Computed values

## GaIrNbLi [F-43m]
vdW-DF-C09 results
directional harmonic mean hole mass ⟨1/m_h*⟩⁻¹: 0.243 m_0
Voigt–Reuss–Hill shear modulus: 89.60 GPa
modulus of elasticity (Hill average): 231.7 GPa
C11: 251.7 GPa
C12: 154.2 GPa

## ordered Ge0.2Si0.8C [P3m1]
GFN1-xTB (tight binding) results
K_0: 197 GPa